Calculated properties

The neutral gallium vacancy (V_Ga) (site 3 of 3) in Ga7N3As4 (space group R3) (42-atom cell) was studied in r2SCAN, where its largest displacement of a host atom equals 0.907 Å. BaSe2S(100) (space group P-421m) (7.1 Å film) was studied in HSE06, where its calculated band gap equals 2.25 eV.